Simulation summary

In2KCAs in P4mm by PET-OMat-S (machine-learned potential) -> volume 27.2 Å³/atom